{"formula": "Mg4TiN4", "sg": "P-1", "xc": "HSE06", "computed energy gap [eV]": 2.78}
{"formula": "Fe7TaO12", "sg": "P1", "xc": "r²SCAN", "cell volume per atom [Å3/atom]": 10.4}
{"formula": "Na2AlTaO5", "sg": "Pnma", "xc": "r²SCAN", "magnetization M [μ_B/atom]": 0.00}
{"formula": "Mg3VS4", "sg": "R-3m", "case": "temperature: 300, mass of: V, mass: 24.3", "xc": "Boltzmann equation in r2SCAN+rVV10, with V's mass set to 24.3", "r²SCAN BTE mode-averaged phonon linewidth normalized by frequency at 300 K with mass substitution on one element [%]": 1.05, "wave-like tunneling fraction of the lattice thermal conductivity at 300 K from the Boltzmann transport equation in r2SCAN with the mass of one element altered [%]": 4.28, "four-phonon scattering fraction for heat-carrying modes at 300 K from the Boltzmann transport equation with r2SCAN and an altered atomic mass for one element [%]": 18.1, "Λ_50 at 300 K (phonon BTE, r2SCAN, mass of one element changed) [nm]": 17.2}
{"formula": "As2O5", "sg": "C2/c", "xc": "HSE06", "magnetization M [μ_B/atom]": 0.00}
{"formula": "ordered Tl2Hg0.5Zn2.5Te4", "sg": "C2", "xc": "r²SCAN", "cell volume per atom [Å3/atom]": 30.1}
{"formula": "KBaCuO3", "sg": "Pbca", "xc": "r2SCAN+U", "bulk modulus B [GPa]": 50}
{"formula": "copper antimony ditelluride (CuSbTe2)", "sg": "P3m1", "xc": "HSEsol", "magnetization M [μ_B/atom]": 0.00}
{"formula": "W5Mo", "sg": "Cmmm", "case": "(101) surface plane", "xc": "r2SCAN+rVV10", "surface energy γ [J m-2]": 4.00}
{"formula": "Si5O9(C2O4)", "sg": "C2", "xc": "HSE06", "computed minimum direct band gap [eV]": 5.80}
{"formula": "AgGaSi2As4", "sg": "I-4", "xc": "r²SCAN", "computed energy gap [eV]": 0.52}
{"formula": "AlSiS3", "sg": "R-3", "case": "temperature: 300", "xc": "r2SCAN+rVV10", "maximum directional lattice thermal conductivity at 300 K from the Boltzmann transport equation with r2SCAN [W m-1 K-1]": 18.73, "κ_L (avg., isotopically pure, 300 K, r2SCAN-BTE) [W m-1 K-1]": 13.50, "four-phonon (4ph) share of scattering among the phonons responsible for heat transport at 300 K from the Peierls–Boltzmann equation in r2SCAN [%]": 4.0, "MFP below which phonons contribute 50% of κ_lat at 300 K (r²SCAN, BTE) [nm]": 58.9, "lattice thermal conductivity along the a axis at 300 K from the Boltzmann transport equation with r2SCAN [W m-1 K-1]": 18.73, "lattice thermal cond. κ_latt ∥ b (T = 300 K, r2SCAN, Boltzmann eq.) [W m-1 K-1]": 18.73}
{"formula": "Na4ZnGa12P10", "sg": "I-43m", "xc": "r²SCAN", "cell volume per atom [Å3/atom]": 20.0}
{"formula": "TlV3O9", "sg": "C2/m", "xc": "r2SCAN+rVV10", "modulus of rigidity [GPa]": 44.4, "elastic modulus [GPa]": 115}
{"formula": "SmY2Ta3O12", "sg": "C2/c", "xc": "r²SCAN", "elastic modulus [GPa]": 196}
{"formula": "BaLu2O4", "sg": "Cmcm", "xc": "r²SCAN", "theoretical density [g/cm³]": 8.72, "energy relative to the most stable decomposition products [meV per atom]": 45, "atomisation energy per atom [eV per atom]": 6.68}
{"formula": "ordered Cu2Cd0.5Zn0.5SnS4", "sg": "P-42m", "xc": "r²SCAN", "bulk modulus B [GPa]": 74}
{"formula": "Pd2BeB", "sg": "Amm2", "xc": "linear response in r2SCAN", "e-ph coupling parameter λ from the r²SCAN meta-GGA": 0.48}
{"formula": "PbCu2GeS4", "sg": "P3_121", "xc": "HSE06", "ΔH_f [eV per atom]": -0.46}
{"formula": "Ca7Ge4Cl28", "sg": "P-1", "xc": "DD-r2SCANH with spin-orbit coupling", "computed energy gap [eV]": 7.10}
{"formula": "LaFe6Pt2TlSb24", "sg": "R-3", "case": "temperature: 300", "xc": "r²SCAN", "r2SCAN BTE lattice thermal conductivity along c at 300 K [W m-1 K-1]": 2.30}
{"formula": "nitrogen trifluoride (NF3)", "sg": "P-1", "case": "(010) surface plane", "xc": "r2SCAN+rVV10", "surface energy γ [J m-2]": 0.09}
{"formula": "Fe3Sb", "sg": "Pm-3n", "xc": "r²SCAN", "maximum magnetic moment on an individual atom [Bohr magnetons]": 2.74, "spontaneous magnetization [T]": 1.64, "absolute value of the spin polarization at E_F [%]": 56, "lowest energy among non-FM spin configurations, referenced to FM [meV per magnetic atom]": 100}
{"formula": "Mg3MoB8", "sg": "P6/mmm", "xc": "r2SCAN with the coupling to phonons", "electronic specific heat coefficient γ calculated with r2SCAN [mJ/(mol K²)]": 9.56}
{"formula": "InAlSb2", "sg": "P-4m2", "xc": "r2SCAN+rVV10", "modulus of rigidity [GPa]": 27, "elastic modulus [GPa]": 68}
{"formula": "TlGeTe2", "sg": "I4/mcm", "case": "(101) surface plane", "xc": "r2SCAN+rVV10", "remark": "perhaps lowered by a distortion", "surface energy γ [J m-2]": 0.34}
{"formula": "Ta3Ir4In2Sb3", "sg": "P-43m", "xc": "r2SCAN+rVV10", "magnetization M [μ_B/atom]": 0.00}
{"formula": "Pr2SnSb4", "sg": "Immm", "xc": "r²SCAN", "ΔH_f [eV per atom]": -0.74}
{"formula": "SbAs9Cl26", "sg": "P1", "xc": "the Bethe-Salpeter equation (on r2SCAN's bands)", "lowest singlet exciton binding energy from the Bethe–Salpeter equation [eV]": 0.857, "singlet–triplet exchange splitting of the lowest exciton [meV]": 323.1, "oscillator strength f of the lowest-energy bright exciton, maximized over light polarization [per nm³]": 0.7, "total oscillator strength f_tot of the first bright exciton [per nm³]": 0.23, "E(first non-dark singlet) − E(S_1) [meV]": 451, "splitting between the lowest singlet and the lowest bright exciton [meV]": 451}
{"formula": "LuCu2Zn2P3", "sg": "R-3m", "xc": "r²SCAN", "magnetization M [μ_B/atom]": 0.00}
{"formula": "Tl2ZnSiTe4", "sg": "I-42m", "case": "(100) surface plane", "xc": "r2SCAN+rVV10", "surface energy γ [J m-2]": 0.32}
{"formula": "MnGeO4", "sg": "Pmmm", "xc": "r²SCAN", "magnetization M [μ_B/atom]": 0.00}